Simulation summary

Formula	Space group	System	Functional	Remark	Net spin moment of the cell [μB]	Largest spin moment on one atom [μB]
Al2KNaSi2	P4mm, #99	neutral Al vacancy (V_Al), 48-atom cell	mBEEF	doubtful	0.497	0.037
ClNZr	-	substitutional C impurity at the N site (C_N) in a sheet, 1 in 8	r2SCAN+rVV10	doubtful: the moment doesn't fit the electron count, so bands are partly filled on this k-mesh	0.556	0.211
C2Mg	P42/mnm, #136	substitutional Au impurity at the Mg site (Au_Mg), 6.25% Au	BEEF-vdW	-	0.999	0.414
CuGaO6Si2	R3, #146	neutral Ga antisite on the Si site (Ga_Si) (site 2 of 2), 40-atom cell	LDA	doubtful	0.000	0.000